Calculations on a surface Hf atom (bonded to 7 O; 1.8 Å below the adsorbate-free surface's top heavy atom) beside reacted BuPO3H2 (split into C4H10O3P (on Hf) and H (on O)) on hydroxylated (-111) surface of monoclinic HfO2 with 2.3 terminal and 2.3 bridging OH groups per nm² (coverage 0.76 per nm²) with r2SCAN on r2SCAN+rVV10 geometries (remark: other products may be lower) yield a Q_Bader of Hf (ground state) of 2.66 e and an atoms-in-molecules (AIM) charge on Hf with the core vacancy present and its charge counted of 2.81 e.

Calculations on a Hf atom (bonded to 10 C and 2 Cl, and to O of the surface) of intact adsorbed HfCp2Cl2 on a-Al2O3 (7.2 OH/nm²) (coverage 0.90 per nm²) with r2SCAN on r2SCAN+rVV10 geometries (remark: one small patch, and a learned potential made the glass; the surface is metastable, as it has a lower form) yield a Q_Bader of Hf (ground state) of 2.27 e, an atoms-in-molecules (AIM) charge on Hf with the core vacancy present and its charge counted of 2.15 e and a screening electrons gained by the adsorbate with the core hole (Bader count, which overstates charge transfer) of 0.15.

Calculations on a Hf atom (in C9H24HfN3; bonded to 3 N, and to Si of the surface) of the adsorbed product of the step Hf(NEtMe)4 → Hf(NEtMe)3* + NEtMe* on clean Si(100)-p(2×2) surface with asymmetric dimers (coverage 0.85 per nm²) with r2SCAN on r2SCAN+rVV10 geometries (remark: the product may have lower forms; less sure, as electrons probably drifted into a level that the hole pulls down) yield an atoms-in-molecules (AIM) charge on Hf with the core vacancy present and its charge counted of 1.86 e and a screening electrons gained by the adsorbate with the core hole (Bader count, which overstates charge transfer) of 0.67.

Calculations on a Hf atom (in Cl3H2HfO3Sn; bonded to 2 O and 3 Cl) of the adsorbed product of the step Sn-O-H* + HfCl4 → Sn-O-HfCl3* + HCl (earlier: SnCl4 binds at O-H and loses Cl as HCl, then H2O replaces the grafted group's Cl with OH, releasing HCl (three times)) on α-cristobalite SiO2(101) with 4.9 Q³ silanols/nm² (coverage 0.61 per nm²) with r2SCAN on r2SCAN+rVV10 geometries (remark: the product may have lower forms) yield a Q_Bader of Hf (ground state) of 2.45 e, an atoms-in-molecules (AIM) charge on Hf with the core vacancy present and its charge counted of 2.50 e and a screening electrons gained by the adsorbate with the core hole (Bader count, which overstates charge transfer) of 0.11.

With r2SCAN on r2SCAN+rVV10 geometries, we obtain for a Hf atom (in Cl3Hf; bonded to 3 Cl, and to 2 O and Mo of the surface) of the adsorbed product of the step HfCl4 → HfCl3* + Cl* on Mo(110), with half a layer of O in threefold hollows (2×1) (coverage 0.89 per nm²) (remark: the product may have lower forms) a Q_Bader of Hf (ground state) of 2.34 e, an atoms-in-molecules (AIM) charge on Hf with the core vacancy present and its charge counted of 2.20 e and a screening electrons gained by the adsorbate with the core hole (Bader count, which overstates charge transfer) of 0.99.

With DFT (r2SCAN), we obtain for a Hf atom (bonded to 7 O at 2.01 to 2.23 Å; 3.4 Å from the defect's centre; 3.7 Å into the monoclinic HfO2(010) from the electrode's outer plane) at La on Hf's site (3.0 Å into the monoclinic HfO2(010) from the electrode's outer plane) in a stack of monoclinic HfO2(010) slab contacted on both sides by TiN(001), with a surplus of 7.5 O atoms nm⁻² (remark: one small model of the interface; includes a wider rearrangement of the stack) a topological (Bader) charge of Hf in the ground state of 2.69 e and a change in the atom's electron count on creating its core hole, for bands within about 1 eV of the Fermi level of 0.06.

Calculations on magnesium on the hafnium site in HfZrO4 in Pc (polar orthorhombic phase, Hf and Zr in alternate (001) planes, charge -2, atom: Hf with 7 O at 2.05 to 2.28 Å, 3.6 Å from the defect) with DFT (r2SCAN) yield a QTAIM atomic charge of Hf in the ground state of 2.65 e and a Δq_Bader(Hf) relative to the pristine bulk of -0.01 e.

With r2SCAN on r2SCAN+rVV10 geometries, we obtain for a Hf atom (bonded to 4 N, and to Ni of the surface) of intact adsorbed Hf(NMe2)4 on bare NiAl(110) (coverage 1.08 per nm²) a Q_Bader of Hf (ground state) of 2.25 e, an atoms-in-molecules (AIM) charge on Hf with the core vacancy present and its charge counted of 2.00 e and a screening electrons gained by the adsorbate with the core hole (Bader count, which overstates charge transfer) of 0.95.

Calculations on a Hf atom (bonded to 7 O at 2.09 to 2.23 Å; 5.0 Å into the orthorhombic Hf0.5Zr0.5O2 from the electrode's outer plane that the polarization points towards) in a stack of orthorhombic Hf0.5Zr0.5O2 between TiN(111) electrodes with DFT (r2SCAN) (remark: one small model of the interface; the stack's own moments are left out) yield a topological (Bader) charge of Hf in the ground state of 2.72 e.

Calculations on a Hf atom (bonded to 6 O at 2.00 to 2.23 Å; 3.0 Å into the monoclinic HfO2(010) from the electrode's outer plane) in a stack of monoclinic HfO2(010) between Pt(111) electrodes with DFT (r2SCAN) (remark: one small model of the interface) yield a topological (Bader) charge of Hf in the ground state of 2.68 e and a change in the atom's electron count on creating its core hole, for bands within about 1 eV of the Fermi level of 0.15.

Calculations on a Hf atom (bonded to 4 Br, and to N of the surface) of intact adsorbed HfBr4 on TiN(100) (clean surface) (coverage 0.86 per nm²) with r2SCAN on r2SCAN+rVV10 geometries yield a Q_Bader of Hf (ground state) of 2.03 e, an atoms-in-molecules (AIM) charge on Hf with the core vacancy present and its charge counted of 1.69 e and a screening electrons gained by the adsorbate with the core hole (Bader count, which overstates charge transfer) of 1.17.

With DFT (r2SCAN), we obtain for vacancy-mediated hafnium diffusion in TiSi2 in Fddd (on Ti's site, paired with a vacancy of Ti, axes a < b < c) a Bader charge on Hf in the most stable configuration of 1.32 e, a m_Hf, lowest-energy state of 0.0 μ_B, a relaxation volume Ω_rel of the lowest-energy state of 3.1 Å³, a closest Hf-Si contact in the lowest-energy structure of 2.61 Å and a closest Hf-Ti contact in the lowest-energy structure of 3.16 Å.

With r2SCAN on r2SCAN+rVV10 geometries, we obtain for a Hf atom (in Cl3Hf; bonded to 3 Cl, and to 3 O of the surface) of the adsorbed product of the step O-H* + HfCl4 → O-HfCl3* + HCl on hydroxylated hexagonal La2O3(0001) (10.0 OH/nm²) (coverage 0.83 per nm²) (remark: one of several forms of this termination; the surface is metastable, as it has a lower form; the product may have lower forms) a Q_Bader of Hf (ground state) of 2.52 e.

Calculations on an oxygen–hafnium defect pair (O_i–Hf_In) in cubic In2O3 (charge -1, on the In site with 6 O at 2.13 to 2.23 Å, atom: Hf with 7 O at 2.02 to 2.34 Å, part of the defect) with DFT (r2SCAN) yield a QTAIM atomic charge of Hf in the ground state of 2.63 e.